First-principles data

[r2SCAN+rVV10] a-SiO2 with 4.1 OH/nm², etch step (*O)2SiF2 + HF(g) + NH3(g) → (*O)SiF3 + *OH + NH3(g) (HF breaking the Si-O back bond, with NH3 as the proton's relay), at a site where one Si atom starts bonded to F at 1.58, F at 1.58, O at 1.59, O at 1.61 Å, 1.45 nm² cell (remark: this method missed its lab check on barriers; a barrierless path may exist; a higher saddle may lie on the way; one patch of a glass that a learned potential made; one site of one small amorphous model; the product is barely a minimum; the reference surface relaxed to a lower form; the saddle covers only a later part of the step; the saddle covers only part of the step; the surface is metastable, as it has a lower form): barrier for the reverse step, starting from the adsorbed products = 0.02 eV
[r2SCAN+rVV10] Si(100)-(2×1), with one H on each dimer atom, reaction Si-H* + Mn(EtCp)2 → Si-Mn(EtCp)* + EtCpH (ligand exchange on a hydrogen-ended surface), 1.18 nm² cell (remark: not checked against measurements; a higher saddle may lie on the way; a spin crossing wasn't calculated; its electronic state is in doubt; the path was followed in a higher electronic state; the saddle covers only a later part of the step; the saddle covers only part of the step): ΔE‡_rev (adsorbed products) = 1.10 eV
[RPBE] ordinary near-interfacial Si–Si bond in a SiO2-on-Si0.75Ge0.25(001) stack (Si0.75Ge0.25 strained to a∥ = a_Si), 1.6 Å into the Si0.75Ge0.25 from interface 1, total charge 0, reaction: Si-Si + H2S → Si-SH + H-Si (remark: one path at one site in one model; an end point may not be fully relaxed; more than one step, with one saddle converged; the products have a lower arrangement; not checked against measurements): barrier height for the reverse reaction = 0.93 eV
[rev-vdW-DF2//r2SCAN+rVV10] otherwise clean Si0.5Ge0.5(001)-2×1, strained to the lattice of Si (−2.0%), reaction Si2H5* → SiH(SiH3)* + H* (decomposition of an adsorbed fragment; the group's H moves to a surface Si atom that is three or more bonds from its site, and its Si atom bonds to a surface Si atom that is bonded to its site) at the two atoms of one dimer (Si-Si2H5 and Si-H), 2.36 nm² cell (remark: r2SCAN+rVV10 missed its lab check on barriers; a lower path may exist; a spin crossing wasn't calculated; a state with two lone dangling bonds may have a lower, spin-polarized form; a structure isn't fully relaxed; one random arrangement of the alloy): activation energy for the back reaction = 0.53 eV
[HSE06-D3(BJ)//r2SCAN+rVV10] slab of Ge(111) whose top-layer atoms are each capped with one H, etch step (*Ge)GeF3 + HF(g) → *GeH + GeF4(g) (HF breaking the last Ge-Ge back bond; once the site has reacted with 2 HF), 1.25 nm² cell (remark: r2SCAN+rVV10 missed its lab check on barriers; a barrierless path may exist; may include the relief of strain in an etched pit; other bonds change too): ΔE‡_rev (adsorbed products → TS) = 0.83 eV